Calculations on interstitial Pd (Pd_i) in YAG (yttrium aluminum garnet) (space group Ia-3d) with r2SCAN with HSE06 band edges (remark: a lower state may be missing) yield a ZPL position for hole capture by a center of charge 0 of 3.37 eV, a relaxation energy E_rel (hole capture, initial charge 0) of 1.25 eV, a mean phonon energy Eph for capture of a hole by the 0 charge state of 61 meV, a classical energy barrier for hole capture by multiphonon emission at charge 0 of 0.89 eV and a PL FWHM (300 K, hole capture, initial charge 0) of 0.72 eV.